We ran HSE06 + Boltzmann transport with a constant relaxation time on La3Al (Pm-3m, no. 221) (r2SCAN structure) (remark: the same calculation in r2SCAN missed its lab check on Hall coefficients for a constant mean free path; the lattice has imaginary phonons at 295 K in one or more functionals) and found that its weak-field ordinary Hall coefficient at 295 K is -0.166 ×10⁻¹⁰ m³/C.
When CH3CH2CH2 on Pt(111) is calculated with rev-vdW-DF2, the d_min(C–Pt), adsorbate C to surface Pt is 2.10 angstrom and the C-C bond length of the adsorbed species is 1.52 angstrom.
We ran transition-state theory on HSE06-D3(BJ)//r²SCAN+rVV10 on the reaction [C5H15N2Si]* + Ru(tmm)(CO)3 → [C5H15N2Si]Ru(tmm)(CO)2* + CO (Ru(tmm)(CO)3 = tricarbonyl(trimethylenemethane)ruthenium) at a full inhibitor layer of tris(dimethylamino)(methyl)silane (bound by SiMe(NMe2)3 + H* → SiC5H15N2* + C2H7N; 0.7 per nm²) on methylated amorphous SiO2 with 2.8 Si-CH3/nm² and 1.4 OH/nm² (model of SiOCH) (1.45 nm² cell, gas at 10 Pa) (remark: not checked against measurements; an unconfirmed saddle; one patch of a glass that a learned potential made; the slab may have a lower form; with estimated vibrations) and found that its log10 of net reaction events per site per second at 150 °C, disregarding competing reactions is -19.2, its log10 of net reaction events per site per second at 250 °C, disregarding competing reactions is -15.7 and its log10 of net reaction events per site per second at 350 °C, disregarding competing reactions is -13.2.
We ran RPBE ΔSCF on r²SCAN+rVV10 geometries on a surface Ru atom (bonded to 9 Ru, and to C of the adsorbate; 0.1 Å above the adsorbate-free surface's top heavy atom; one of 2 alike) beside reacted GaEt3 (split into C2H5Ga (on Ru) and 2 × C2H5 (on Ru)) on pristine Ru(0001) (coverage 0.99 per nm²) (remark: its lab check passed, but had no case like this; other products may be lower) and found that its Ru 3d5/2 binding energy (referenced to the Fermi level, calibrated to one measured line) is 279.77 eV and its XPS chemical shift of Ru 3d5/2 from the substrate component is -0.22 eV.
We ran r²SCAN on an In atom (bonded to 5 O at 2.04 to 2.34 Å) in low-density a-InGaZnO4 model with ρ = 5.53 g·cm⁻³ (defect-free, quenched sample 2) (remark: such values missed their lab check, which had only other elements; a learned potential made the glass; the sign means little, as η is near 1) and found that its C_Q(¹¹⁵In) is -271 MHz and its electric-field-gradient (EFG) asymmetry η is 0.94.
We ran rev-vdW-DF2//r²SCAN+rVV10 on the reaction Hf(HCOO)3* + F* + HCOOH(g) → Hf(HCOO)4* + HF(g) at a top Hf atom (originally bonded to 6 F) on a-HfF4 (1.39 nm² cell) (remark: not checked against measurements; one site of one small amorphous model) and found that its reaction energy for uptake of the ligand is 0.13 eV.
We ran RPBE//r²SCAN+rVV10 on the etch step (*Ge)2(*SiF)SiF → the surface without it + SiF2(g) (SiF2 leaving, with its neighbour's F; Ge in place of two of the site's Si neighbours) on Si(100)-(2×1):F with one F on each dimer atom (1.18 nm² cell) (remark: r2SCAN+rVV10 missed its lab check on desorption; for the first to leave a perfect terrace) and found that its ΔE_rxn (to separated products) is 3.26 eV.
We ran r²SCAN on substitutional nitrogen on the phosphorus site (NP) in zinc-blende gallium monophosphide (in its lowest form at each charge) (remark: not checked against measurements) and found that its relaxation volume of the defect with charge 0 is -21.8 Å^3, its slope of the defect formation energy versus biaxial strain in the (001) plane (tensile positive) for charge state 0 is 137 meV/% and its formation energy change per unit tensile strain under [110] uniaxial stress, defect charge 0 is 67 meV/%.
We ran r²SCAN+rVV10 on a freestanding Hf0.5Zr0.5O2 membrane with (001) faces and 8 cation layers, derived from the monoclinic P21/c polymorph (Hf and Zr in alternate planes, with 2 H2O taken up on each face per 27 Å² cell) (remark: not checked against measurements; sensitive to the arrangement of H) and found that its cation Bader charge averaged over cation layer 7 (layer 1 at the face with the higher vacuum level) is 2.66 e and its cation Bader charge averaged over cation layer 8 (layer 1 at the face with the higher vacuum level) is 2.66 e.
We ran ωB97M-V/SMD//B3LYP-D4 with 12 explicit outer waters on the [SiO2F2]²⁻ dianion in the aqueous phase (tetrahedral, singlet) and found that its combined IAO charge of all outer-sphere H2O molecules is -0.62 e.
When Al2O3 (aluminium oxide) (R-3c, no. 167) (corundum-type structure, in tension along [0001], other stresses relaxed) is calculated with r²SCAN (remark: past the first instability in r2SCAN), the transverse strain ε⊥ orthogonal to [2-1-10] and the load under an applied tensile strain of 15% is -1.6 %, the transverse strain ε⊥ orthogonal to [2-1-10] and the load under an applied tensile strain of 17.5% is -1.6 %, the transverse strain ε⊥ orthogonal to [2-1-10] and the load under an applied tensile strain of 20% is -1.4 %, the transverse strain ε⊥ orthogonal to [2-1-10] and the load under an applied tensile strain of 21.2% is -1.3 % and the transverse strain ε⊥ orthogonal to [2-1-10] and the load under an applied tensile strain of 22.5% is -1.0 %.
We ran transition-state theory on HSE06-D3(BJ)//r²SCAN+rVV10 (no better than guessing on published processes) on the initial uptake of tricarbonyl(trimethylenemethane)ruthenium after the inhibitor acetic acid (100 Pa; a layer with a one-molecule gap in each cell wherever it stays) on wurtzite CoO(0001) with 5.7 bridging OH per nm² (a model of cobalt's native oxide) versus amorphous SiO2 with 4.1 OH per nm² (precursor at 10 Pa) (remark: r2SCAN+rVV10 missed its lab check on sticking probabilities; first steps on ideal surfaces, not a film's selectivity; one patch of a glass that a learned potential made; the reference surface relaxed to a lower form; the slab has a lower form; this approach missed its lab check on selectivity; uptake on oxidised Co may be too high) and found that its log10 of the uptake rate on oxidised Co over that on SiO2 at 150 °C is -4.8.